{"formula": "amorphous indium gallium zinc oxide (In:Ga:Zn = 2:1:2 in atomic ratio) with interstitial chlorine", "case": "at a site where it rests at charge -1 as a chloride ion, with Cl bonded to Zn at 2.42 Å, In at 2.62 Å, In at 2.72 Å, Zn at 2.84 Å, Fermi level at the conduction band minimum, against ½Cl2", "xc": "HISS", "remark": "a learned potential made the glass; not checked against measurements; one site in one model", "formation energy (charge -1) [eV]": -1.49}
{"formula": "clean (111) facet of Cu", "case": "reaction 2 C6H5S* → (C6H5S)2 at a full inhibitor layer of benzenethiol (bound by PhSH → C6H5S* + ½ H2; 5.4 per nm²), 1.48 nm² supercell", "xc": "optB88-vdW//r2SCAN+rVV10", "remark": "r2SCAN+rVV10 missed its lab check on layers' densities and losses", "reaction energy (to the separated products) [eV]": 2.14}
{"formula": "adlayer of cod on Si-terminated PtSi(011) (axes b < a < c)", "case": "1.58 nm² cell, cod: 1,5-cyclooctadiene", "xc": "r2SCAN+rVV10//rev-vdW-DF2", "remark": "not checked against measurements; a forced packing, past saturation; may be too high, as it was run without spin", "mean adsorption energy per adsorbate (negative if bound) (3.8 per nm²) [eV]": -1.33}
{"formula": "diamond cubic Si", "sg": "Fd-3m", "case": "substitutional manganese impurity (MnSi), neutral charge state, spin moment 3 μB, defect density 1×10²⁰ cm⁻³", "xc": "PBEsol (partly with r2SCAN force constants) + T-matrix and Boltzmann transport", "remark": "the same calculation in r2SCAN missed its lab check; leaves out scattering by the defect's spin or reorientation; rough, as its electronic state depends on the k-points; rough, as an atom is too loosely held to be harmonic", "lattice thermal conductivity at 300 K (free paths limited by boundaries to 20 nm) [W/(m K)]": 10.6, "lattice thermal conductivity at 300 K (free paths limited by boundaries to 100 nm) [W/(m K)]": 18.1, "lattice thermal conductivity at 300 K (free paths limited by boundaries to 1000 nm) [W/(m K)]": 23.4}
{"formula": "a-TiO2 slab with 4.1 surface OH per nm²", "case": "reaction O-H* + HfCl4 → O-HfCl3* + HCl at a full inhibitor layer of acetylacetone (enol) (bound by Hacac + OH* → C5H7O2* + H2O; 2.0 per nm²), less one molecule per cell,, 1.46 nm² supercell, gas pressure 10 Pa", "xc": "transition-state theory on rev-vdW-DF2//r2SCAN+rVV10", "remark": "not checked against measurements; one patch of a glass that a learned potential made; with estimated vibrations", "log10 of the net rate per site in s⁻¹, ignoring competing reactions (150 °C)": 4.0, "log10 of the net rate per site in s⁻¹, ignoring competing reactions (250 °C)": 4.1, "log10 of the net rate per site in s⁻¹, ignoring competing reactions (350 °C)": 3.9}
{"formula": "a-In–Ga–Zn–O with cation ratio In:Ga:Zn = 1:3:2", "case": "Ga atom (bonded to 4 O at 1.83 to 1.87 Å), pristine structure from quench run 7", "xc": "r2SCAN", "remark": "such values missed their lab check; a learned potential made the glass", "quadrupole coupling C_Q of ⁷¹Ga [MHz]": -8.6, "field-gradient asymmetry η": 0.82}
{"formula": "fluorinated monoclinic HfO2(001), with 7.6 bridging F per nm², after adsorbing 7.6 HF per nm²", "case": "1.05 nm² cell", "xc": "r2SCAN+rVV10", "remark": "a rebuilt layer, which a real surface needn't reach; the starting surface has a lower form", "mean Bader charge (added F bonded to 1 Hf) [e]": -0.75, "mean F-Hf bond length (added F bonded to 1 Hf) [Å]": 1.990}
{"formula": "reaction (Cp)* → cyclo[CCHCHCHCH]* + H* on Si-terminated CoSi2(111) precovered with 2.0 Co(Cp) per nm²", "case": "surface cell area 1.49 nm²", "xc": "harmonic transition-state theory on RPBE//rev-vdW-DF2", "log10 of the forward rate constant in s⁻¹ (200 °C)": 8.3, "log10 of the forward rate constant in s⁻¹ (300 °C)": 9.2, "log10 of the forward rate constant in s⁻¹ (400 °C)": 9.7, "log10 of the backward rate constant in s⁻¹ (300 °C, per site at unit coverages)": 8.5}
{"formula": "a-Si3N4 with 4.3 NH2/nm² and 4.3 NH/nm²", "case": "C atom (in a molecule with no bond to the surface; bonded to H and 2 O) of intact adsorbed HCOOH, areal coverage of 0.86 per square nanometer", "xc": "r2SCAN ΔSCF on r2SCAN+rVV10 geometries", "remark": "not checked against measurements; one small patch, and a learned potential made the glass; the surface is metastable, as it has a lower form", "initial-state part of the C 1s shift (relative to C bonded to H and 2 O in gaseous HCOOH) [eV]": -1.05}
{"formula": "cyclo[C(CCH)CHCH(O)CHCHCH] adsorbed on Mo(111)", "xc": "rev-vdW-DF2", "net Bader charge on the adsorbate [e]": -2.46, "work function change on adsorption (one adsorbate per 1.2 nm²) [eV]": -0.23, "highest harmonic wavenumber of the adsorbate [cm-1]": 3080}
{"formula": "nitrided SiO2/Si(001)", "case": "Si dangling bond (backed by three Si) (charge -1; 1.0 Å into the Si from the interface; nearest its centre are Si at 0.0 Å, Si at 2.4 Å and Si at 2.4 Å) in a stack", "xc": "PBEsol on HSE06 geometries", "remark": "atoms' shifts narrowly missed their lab check; one small model of the interface", "initial-state Si 2p binding-energy shift caused by the defect (one atom 0.0 Å from the defect's centre) [eV]": -1.04, "initial-state Si 2p binding-energy shift caused by the defect (mean over 3 atoms 2.4 Å from the defect's centre) [eV]": -0.51, "initial-state N 1s binding-energy shift caused by the defect (one atom 3.5 Å from the defect's centre) [eV]": -0.47, "initial-state O 1s binding-energy shift caused by the defect (one atom 3.5 Å from the defect's centre) [eV]": -0.38, "initial-state O 1s binding-energy shift caused by the defect (one atom 3.7 Å from the defect's centre) [eV]": -0.35, "initial-state Si 2p binding-energy shift caused by the defect (mean over 3 atoms 3.8 Å from the defect's centre) [eV]": -0.41}
{"formula": "gas-phase reaction MoOF4 + HOSiH2OSiH2OH → Mo(OSiH2OSiH2OH)(OH)F4", "case": "path: proton relay through the neighboring OH; second reactant: a molecular model of a pair of neighbouring silanols; surface modeled: silica", "xc": "ωB97M-V//ωB97X-D3(BJ)", "remark": "not checked against measurements; the direct proton transfer may be lower", "activation enthalpy at 298 K (from separated reactants, singlet path) [kJ/mol]": 48.6}
{"formula": "the gas-phase dissociation ReO3(OMe) → ReO2(OMe) + O", "xc": "PBE0-D3(BJ)//ωB97X-D3(BJ)", "remark": "not checked against measurements", "bond dissociation energy at 0 K [eV]": 5.87}
{"formula": "amorphous InGaZnO4 with a low mass density of 5.24 g cm⁻³", "case": "O atom (of a hydroxyl; neighbours In at 2.14 Å (which has 5 O), In at 2.16 Å (5 O), Zn at 2.26 Å (5 O); H at 0.984 Å; 0.98 Å from the defect) at interstitial H (charge +1; as a hydroxyl; nearest metals In at 2.6 Å, Zn at 2.6 Å, Ga at 2.7 Å, In at 2.8 Å and Zn at 2.8 Å), convolved with a 1 eV broadening function, energies calibrated on the observed peak of ZnO", "xc": "r2SCAN with half a core hole", "remark": "not checked against measurements; a learned potential made the glass", "peak cross-section of the O K-edge absorption (1st of 2 peaks) [Mb]": 0.90, "peak cross-section of the O K-edge absorption (2nd of 2 peaks) [Mb]": 1.17}
{"formula": "a-SiO2 with 4.1 surface OH sites per nm²", "case": "band of the antisymmetric C-H stretch of CH3 bonded to Si (4 modes per cell) at the reacting site after the step O-H* + SiMe3Cl → O-SiMe2Cl* + CH4, cell area 1.5 nm²", "xc": "r2SCAN+rVV10", "remark": "such values missed their lab check in r2SCAN+rVV10; one small patch, and a learned potential made the glass; the product may have lower forms", "harmonic wavenumber (intensity-weighted mean) [cm-1]": 3112, "anharmonic wavenumber (Morse estimate) [cm-1]": 2987, "harmonic wavenumber with D in place of H [cm-1]": 2302}
{"formula": "cubic BAs", "sg": "F-43m", "case": "tungsten replacing boron (WB)", "xc": "r2SCAN with HSE06 band edges", "zero phonon line (hole capture at charge -1) [eV]": 1.12, "relaxation energy (hole capture at charge -1) [eV]": 0.06, "emission width at 300 K (hole capture at charge -1) [eV]": 0.13}